Simulation summary

We ran DD-PBE0 on HSE06 geometries on the complex formed by a Cl substitutional on C and a N substitutional on C (ClC–NC) in 4H-carborundum (S = 1/2 defect in 4H, Q = -1, occupying two C_h sites, ~C1 symmetry) and found that its net spin on all the C atoms is 0.30 electrons, its net spin on all the Cl atoms is 0.02 electrons, its net spin on all the N atoms is 0.00 electrons and its net spin on all the Si atoms is 0.68 electrons.